{"compound": "CsRbP3", "space_group": "Fmmm", "method": "r²SCAN+rVV10 shifted to the HSE06 gap", "refractive index n along [100] at λ = 589 nm": 3.36, "b-axis refractive index at 589 nm": 2.31, "refractive index along the c axis at 589 nm": 4.24}
{"compound": "TlPb2Ta3O10", "space_group": "P4/mmm", "method": "r²SCAN shifted to the HSE06 gap", "refractive index at 589 nm (E ⊥ c)": 2.28, "refractive index along the c axis at 589 nm": 2.29}
{"compound": "CaCuO2", "space_group": "C2/m", "method": "r²SCAN shifted to the HSE06 gap", "refractive index at 589 nm in a direction 20° from the a axis": 1.85, "refractive index (589 nm, 11° from c)": 2.09, "b-axis refractive index at 589 nm": 2.15}
{"compound": "RbPbGaF6", "space_group": "P312", "method": "r²SCAN shifted to the HSE06 gap", "refractive index at 589 nm (E ⊥ c)": 1.52, "refractive index along the c axis at 589 nm": 1.49}
{"compound": "Na4AgAt5", "space_group": "R-3m", "method": "r²SCAN shifted to the HSE06 gap+SOC", "refractive index at 589 nm (E ⊥ c)": 2.37, "refractive index along the c axis at 589 nm": 2.34}
{"compound": "K3MnCl7", "space_group": "P4/mbm", "method": "r²SCAN+U+rVV10 shifted to the HSE06 gap", "refractive index at 589 nm (E ⊥ c)": 2.40, "refractive index along the c axis at 589 nm": 2.42}
{"compound": "TaOBr2Cl", "space_group": "C2/m", "method": "r²SCAN+rVV10 shifted to the HSE06 gap", "b-axis refractive index at 589 nm": 2.19, "refractive index (589 nm, 18° from c)": 2.21, "refractive index at 589 nm in a direction 13° from the a axis": 2.39}
{"compound": "C13H18N2OS", "space_group": "Cc", "method": "r²SCAN+rVV10 shifted to the HSE06 gap", "refractive index at 589 nm in a direction 22° from the a axis": 1.71, "b-axis refractive index at 589 nm": 1.83, "refractive index (589 nm, 43° from c)": 1.93}
{"compound": "CsTaSBr4", "space_group": "C2", "method": "r²SCAN+rVV10 shifted to the HSE06 gap", "refractive index (589 nm, 50° from c)": 2.13, "refractive index at 589 nm in a direction 30° from the a axis": 2.17, "b-axis refractive index at 589 nm": 2.25}
{"compound": "NaBi3O4Cl2", "space_group": "Amm2", "method": "r²SCAN shifted to the HSE06 gap", "refractive index n along [100] at λ = 589 nm": 2.26, "b-axis refractive index at 589 nm": 2.27, "refractive index along the c axis at 589 nm": 2.13}
{"compound": "LiIn2NpCl6", "space_group": "C2/m", "method": "r²SCAN+rVV10 shifted to the HSE06 gap", "b-axis refractive index at 589 nm": 1.99, "refractive index at 589 nm in a direction 12° from the a axis": 1.99, "refractive index (589 nm, 47° from c)": 2.04}
{"compound": "MoSi2O6", "space_group": "C2/c", "method": "r²SCAN+U shifted to the HSE06 gap", "b-axis refractive index at 589 nm": 1.92, "refractive index at 589 nm in a direction 24° from the a axis": 1.96, "refractive index (589 nm, 44° from c)": 2.03}